Computed values

Calculations on H interstitial near the interfaces of Hf₀.₅Zr₀.₅O₂ on SiO₂ on Si(001) (0.6 Å into amorphous SiO₂ from interface 2, the first SiO₂/Hf₀.₅Zr₀.₅O₂ interface, bonded to 1 O at charge +1 and to 1 Hf at charge -1) with HSE06 (remark: one site in one model; the H stays a proton, with its electrons on the stack's own atoms; its depth differs with its charge; this method missed its lab check) yield an effective Hubbard correlation energy U of the defect at charge 0 of -1.69 eV.
Calculations on a Zn atom (bonded to 5 O; 3.92 Å from the defect) at an O vacancy with one H 2.7 Å away (charge -1; as H on metal; the missing O was bonded to 1 In and 3 Zn; the metals nearest to the vacant site are In at 1.4 Å, Zn at 2.2 Å, Zn at 2.4 Å, Zn at 3.0 Å and In at 3.2 Å) in non-crystalline InGaZnO₄ with LAK on r2SCAN geometries (remark: such values missed their lab check; a learned potential made the glass; metals trap two of the electrons, and in HSE06 such forms are almost never as stable as charge +1; includes a lasting rearrangement of the glass) yield an electric quadrupole interaction constant C_Q(⁶⁷Zn) of 26.5 MHz.
With r2SCAN+rVV10, we obtain for layered hexagonal (held flat) AlN with Mg on 25% of the cation sites and Hf on 25% of the cation sites, with the dopants filling whole columns along c (stress-free, Al24Mg12Hf12N48 cell) an ECN(Al) of 4.2, an average first-shell bond length of Al of 1.957 angstrom, an ECN(Mg) of 4.8, an average first-shell bond length of Mg of 2.122 angstrom, an ECN(Hf) of 4.8 and an average first-shell bond length of Hf of 2.092 angstrom.
With G0W0@ωB97X-D3(BJ)//ωB97X-D3(BJ), we obtain for gaseous Sc(vinyl)3 (name: trivinylscandium) (remark: not checked against measurements) an ionisation energy of occupied level 1, counted from the highest, degenerate levels grouped of 9.2 eV, an ionisation energy of occupied level 2, counted from the highest, degenerate levels grouped of 9.6 eV, an ionisation energy of occupied level 3, counted from the highest, degenerate levels grouped of 10.0 eV, an ionisation energy of occupied level 4, counted from the highest, degenerate levels grouped of 10.6 eV, an ionisation energy of occupied level 5, counted from the highest, degenerate levels grouped of 13.7 eV and an ionisation energy of occupied level 6, counted from the highest, degenerate levels grouped of 14.0 eV.
Calculations on ZrO2 in Pca21 (polar orthorhombic structure, axes b < c < a, in shear on (001) along [010], other stresses relaxed) with RPBE (remark: not checked against measurements; the crystal gives way abruptly) yield a γ_eng at τ_peak of 8.8 %.
Calculations on an O atom (bonded to 3 In and 2 Zn; to 3 In and 1 Zn without the defect; 3.11 Å from the defect) at interstitial H (charge -1; as H on metal; nearest metals Zn at 1.7 Å, Zn at 1.7 Å, Zn at 2.1 Å, In at 3.4 Å and Zn at 3.5 Å) in a-InZnO (In:Zn = 1:1) with LAK on r2SCAN geometries (remark: such values missed their lab check; a learned potential made the glass; usually not the lowest form at this charge; includes a lasting rearrangement of the glass) yield an electric quadrupole coupling constant C_Q of the O-17 nucleus of 1.90 MHz.
With PBEsol, we obtain for CdTe in F-43m (in shear on (110) along [1-10], other stresses relaxed) a τ_true(γ = 42%) of 2.26 GPa and a τ_true(γ = 45.5%) of 2.39 GPa.
With r2SCAN, we obtain for V_O at the c-type threading screw dislocation in ZnO in P6₃mc, #186 (b = [0001], line direction [0001], lowest-energy core found, one defect every 10.4 Å along the line) a distance r from the core center, most stable site, charge state +2 of 1.0 angstrom and an excess Voronoi volume of its most stable site in the clean dislocation core, for charge state +2 of -3.3 %.
Calculations on amorphous indium zinc oxide (In:Zn = 5:1 in atomic ratio) with interstitial oxygen (at a site where it rests at charge 0 as a peroxide ion, with O bonded to In at 2.31 Å, In at 2.36 Å, In at 2.42 Å, and O bonded to Zn at 2.06 Å, In at 2.20 Å, In at 2.39 Å, Fermi level at the conduction band minimum, against ½O2) with r2SCAN (remark: a learned potential made the glass; not checked against measurements, and a related check on crystals missed; one site in one model) yield a charged-state formation energy (q = -2) of -0.04 eV.
With r2SCAN, we obtain for RuSi in Pm3̄m, #221 (compressive loading in the [111] direction, uniaxial stress state) (remark: past the first instability in r2SCAN) an energy increase ΔE over the unstrained state at 12% compressive strain of 272.0 meV per atom, an energy increase ΔE over the unstrained state at 14% compressive strain of 421.9 meV per atom, an energy increase ΔE over the unstrained state at 16% compressive strain of 623.0 meV per atom, an energy increase ΔE over the unstrained state at 18% compressive strain of 884.9 meV per atom, an energy increase ΔE over the unstrained state at 20% compressive strain of 1218.3 meV per atom and an energy increase ΔE over the unstrained state at 22% compressive strain of 1632.9 meV per atom.
Calculations on a vacant Se site at the Zn-core 30° Shockley partial dislocation in ZnSe in F4̄3m, #216 (Burgers vector 1/6⟨112⟩, line along ⟨110⟩, glide plane (111), core structure: glide set, unreconstructed, one defect per 16.0 Å of line) with HSE06 on r2SCAN geometries (remark: the same calculation in r2SCAN missed its lab check in Si) yield a binding energy to the dislocation (positive = attractive) for a mid-gap Fermi level, charge state 0 at the core and +2 in the bulk of 0.45 eV, a segregation energy to the dislocation for charge state +2, sign chosen so that positive means attraction of -0.48 eV and a segregation energy to the dislocation for charge state 0, sign chosen so that positive means attraction of 0.82 eV.
With HSE06 on r2SCAN+rVV10 geometries, we obtain for t-phase Hf₀.₅Zr₀.₅O₂ (space group P42/nmc) with 6.25 cation% Sc and 6.25 cation% P (fully relaxed, single Hf₁₄Zr₁₄Sc₂P₂O₆₄ SQS) (remark: the same calculation in r2SCAN+rVV10 missed its lab check; the tetragonal cell is distorted, and is tetragonal only on average) an energy relative to the polar orthorhombic Pca2_1 phase of -92.6 meV per formula unit.
With r2SCAN, we obtain for an O atom (bonded to 2 Ga and 1 Zn; to 2 Ga and 2 Zn without the defect; 3.69 Å from the defect) at an O vacancy (charge +2; the missing O was bonded to 2 Ga and 1 Zn; nearest metals Zn at 2.1 Å, Ga at 2.1 Å, Ga at 2.5 Å, Ga at 3.1 Å and Ga at 3.7 Å) in amorphous Ga-Zn oxide (Ga:Zn = 1:1) (remark: such values missed their lab check; a learned potential made the glass; includes a lasting rearrangement of the glass; the sign means little, as η is near 1) an electric quadrupole coupling constant C_Q of the O-17 nucleus of 5.08 MHz and an asymmetry η_Q of the quadrupole coupling tensor of 0.91.
With r2SCAN+rVV10, we obtain for a freestanding (1̄11)-oriented monoclinic ZrO₂ (P21/c) thin film with a thickness of 6 cation layers (2 H₂O per face per 44 Å² cell, 2 Y_Zr and 1 O vacancy, second-layer cation dopants) (remark: not checked against measurements) a mean Y ECoN of 6.9, an average length of the bonds formed by yttrium of 2.311 angstrom, an average q_Bader(Y) of 2.25 e, a minimum Y–Y separation of 3.67 angstrom, a distance from the O vacancy to the nearest Y atom of 3.48 angstrom and a mean bond-vector change far from the dopant atoms of 0.07 angstrom.
With r2SCAN+rVV10, we obtain for the (112̄0) face of 4H-SiC, initially bare, after adsorbing 14.9 HCl per square nanometre (cell area 1.07 nm²) (remark: a rebuilt layer, which a real surface needn't reach) a number of cleaved back bonds in the supercell of 10.
With HSE06 on r2SCAN geometries, we obtain for an In atom (bonded to 5 O; to 6 O without the defect; 3.99 Å from the defect) at interstitial H (charge -1; as H on metal; nearest metals Ga at 1.6 Å, In at 1.9 Å, Ga at 2.9 Å, Ga at 3.3 Å and In at 3.6 Å) in a-InGaO (In:Ga = 1:2) (remark: such values missed their lab check, which had only other elements; a learned potential made the glass; usually not the lowest form at this charge) a C_Q(¹¹⁵In) of 168 MHz.
With r2SCAN+rVV10, we obtain for the reaction OH* + H2O2 → OOH* + H2O (surface group's replacement) on hydroxylated (001) surface of anatase TiO₂, bearing 4.7 terminal OH groups per square nanometre (surface supercell of 1.28 nm²) a zero-point energy correction to the activation energy from the adsorbed state of -0.09 eV, a ZPE correction to the transition state energy, referenced to the separated reactants of 0.01 eV, a ZPE(adsorbed state before reaction) − ZPE(separated reactants) of 0.10 eV and a zero-point vibrational energy (ZPVE) correction to the reaction energy between separated reactants and separated products of -0.02 eV.
Calculations on an In atom (bonded to 6 O; 3.09 Å from the defect) at interstitial H (charge -1; as H on metal; nearest metals In at 1.9 Å, In at 2.0 Å, Ga at 2.7 Å, In at 3.1 Å and Zn at 3.2 Å) in non-crystalline In–Ga–Zn oxide with [In]:[Ga]:[Zn] = 2:3:1 with HSE06 on r2SCAN geometries (remark: such values missed their lab check, which had only other elements; a learned potential made the glass; usually not the lowest form at this charge; includes a lasting rearrangement of the glass) yield a C_Q(¹¹⁵In) of -99 MHz.
With r2SCAN on HSE06 geometries, we obtain for a vacancy of Ga in β-Ga2O3 in C2/m (charge +1, spin 1, on the Ga site with 4 O at a mean 1.84 Å, about C1 symmetry, nucleus: Ga with 6 O at 1.91 to 2.17 Å, 8.55 Å from the atom with the most spin) (remark: a lower, rearranged state exists; the state is in doubt; the isotropic part lacks core polarization; in a test radical the isotropic part was over 25% off the all-electron value) a Fermi contact term for ⁶⁹Ga of -12.8 MHz and a ⁶⁹Ga anisotropic hyperfine parameter b (A∥ = a + 2b) of 0.59 MHz.
With r2SCAN, we obtain for interstitial O at the coincidence interface of RhAl(110) with O-terminated α-quartz SiO2(0001) (A = 1.25 nm² per solute, coincidence lattice of 10:6 surface meshes, azimuthal rotation 0°, SiO₂ strained by 0.9% and -1.1%) (remark: not checked against measurements; an idealized interface, with no sites tried inside the SiO2; the partner has distorted; the conductor would break within itself first; the fracture surfaces are metastable; the bare oxygen-rich face may have a lower form) a bulk-to-free-surface segregation energy of an interstitial solute, bulk RhAl to RhAl fracture surface (negative ⇒ segregation favoured) of -4.52 eV.
With DD-r2SCAN, we obtain for a Fe_Y center in cubic Y₂O₃ in Ia3̄, #206 (most stable geometry for each charge state) (remark: the supercell may bias an open shell's anisotropy; not checked against measurements) a rate of change of formation energy with (001) in-plane biaxial tensile strain at charge 0 of 119 meV/%, a dE_f/dε for uniaxial stress ∥ [110] (ε > 0 in tension, q = 0, min. over orientations) of 35 meV/% and a rate of change of the formation energy with uniaxial-stress tensile strain along [110], q = 0, highest value over orientations of 62 meV/%.
Calculations on non-crystalline Co₅₀Ti₅₀ (quenched from the melt, started from a ferromagnetic spin configuration) with LDA on PBEsol geometries (remark: a learned potential made the glass) yield a density of states at the Fermi energy N(E_F) of 0.98 states/(eV atom).
Calculations on the (Beᵢ + Ca_Ga) complex in wurtzite GaN (charge +1, C1 but nearly Cs symmetry, atom: the defect's Be, with 3 N and 5 Ga as neighbours) with r2SCAN (remark: further local modes may be missing) yield a largest wavenumber from the one-atom partial Hessian (rest of the lattice frozen) of 876 1/cm, a second-highest vibrational wavenumber from the single-atom partial Hessian (all other atoms frozen) of 707 1/cm and an Einstein wavenumber along the softest principal axis (all other atoms fixed) of 513 1/cm.
With r2SCAN, we obtain for a Ga atom (bonded to 5 O; to 6 O without the defect; 3.73 Å from the defect) at interstitial H (charge -1; as a hydroxyl; nearest metals Zn at 2.3 Å, Zn at 2.4 Å, Zn at 2.6 Å, Ga at 2.8 Å and Ga at 3.5 Å) in non-crystalline In–Ga–Zn oxide with [In]:[Ga]:[Zn] = 1:2:1 (remark: not checked against measurements; a learned potential made the glass; metals trap two of the electrons, and in HSE06 such forms are almost never as stable as charge +1; includes a lasting rearrangement of the glass; without the cell's charged background, about 0.2 eV higher per unit of positive charge; with the core hole its sign may differ) an initial-state Ga 1s core-level binding energy shift relative to the Ga average in the defect-free film of -0.07 eV and a defect-induced initial-state shift in the Ga 1s binding energy of the same atom of -0.10 eV.
With r2SCAN+rVV10, we obtain for the band of the O-H stretch of weakly hydrogen-bonded OH bonded to Si (the lower in wavenumber of 2 such; one mode per cell) at the reacting site before the step O-Hf(C5H5)2Cl* + H2O → O-Hf(C5H5)2(OH)* + HCl (earlier: HfCp2Cl2 binds at O-H and loses Cl as HCl) on α-cristobalite SiO₂(101) with a single-silanol density of 4.9 nm⁻² (simulation cell of 1.6 nm²) (remark: such values missed their lab check in r2SCAN+rVV10; rough for a hydrogen-bonded group) a fundamental frequency in the Morse oscillator model of 3466 1/cm.
With optB88-vdW//rev-vdW-DF2, we obtain for the Ti(N(CH₃)₂)4 adsorbate on Si/Ti-terminated Ti₅Si₃(0001) (remark: the same calculation in rev-vdW-DF2 missed its lab check) an adsorption energy, with more negative values meaning stronger binding of -3.38 eV and a formation energy relative to Ti(s), CH₄(g), NH₃(g) and H₂(g) of 2.08 eV.
With r2SCAN+rVV10, we obtain for the band of the Si-O stretch of OH bonded to Si (one mode per cell) at the reacting site after the step O-H* + MoO2Cl2 → O-MoO2Cl* + HCl on Si(100)-(2×1) surface made up of H–Si–Si–OH dimers with all OH groups on one side of the row (simulation cell of 1.2 nm²) (remark: not checked against measurements; the product may have lower forms) a per-cell infrared absorption intensity for light polarized normal to the surface of 21 km/mol.
With r2SCAN on HSE06 geometries, we obtain for Sb on Sn's site next to Zn on Sn's site in rutile SnO2 in P42/mnm (charge +1, spin 1, about C1 symmetry, nucleus: Sb with 6 O at 1.94 to 2.03 Å, part of the defect, 4.97 Å from the atom with the most spin) (remark: the isotropic part lacks core polarization; in a test radical the isotropic part was over 25% off the all-electron value) an isotropic ¹²¹Sb hyperfine coupling constant of -6.69 MHz and a b(¹²¹Sb) (hyperfine convention A∥ = a + 2b) of 0.19 MHz.
With B3LYP-D4/C-PCM with no outer waters, we obtain for aqueous [Ag(NO3)(OH)]⁻ (linear, singlet, ligand bound by 1 O; ligand, in any protonation state: nitrate) an Ag–O bond distance to the ligand of 2.167 angstrom and a length of the Ag–O(H) bond of 2.078 angstrom.
Calculations on polar orthorhombic (Pca21) Hf0.5Zr0.5O2 with Er on 6.25% of the cation sites and compensating vacancies on 1.56% of the O sites ((001) film at -2% biaxial strain, one quasi-random Hf15Zr15Er2O63 cell, uniform polarization reversal through the tetragonal structure) with r2SCAN+rVV10 (remark: 4f levels left out) yield a transition-state volume per cation of 32.90 Å³ and a calculated band gap (at the transition state) of 4.2 eV.
With r2SCAN+rVV10, we obtain for a substrate-free cubic CeO₂ film (Fm-3m fluorite phase, (100) orientation, 6 cation layers) (HF adsorbed on both faces, 1 per 29 Å² on each) (remark: not checked against measurements) a cation Bader charge averaged over cation layer 1 on both sides (layer 1 = outermost) of 2.39 e, a cation Bader charge averaged over cation layer 2 on both sides (layer 1 = outermost) of 2.38 e and a cation Bader charge averaged over cation layer 3 on both sides (layer 1 = outermost) of 2.38 e.
With harmonic transition-state theory on RPBE//rev-vdW-DF2, we obtain for CH₃OH* → CH₃* + OH* on Mo(321) precovered with 6.3 Br atoms/nm² (A = 1.11 nm²) (remark: a structure isn't fully relaxed; the layer rearranges into a higher form than its reference, and a lower one may exist; a lower path, on which other bonds change too, may exist; any barrier to entering the layer is left out) a log10 of the reactive sticking coefficient at 300 °C, neglecting site blocking by the layer of -9.9.